CdNPr<sub>3</sub> (Pm-3m) was studied in r²SCAN, where its G equals 46 GPa and its Young's modulus of elasticity equals 115 GPa.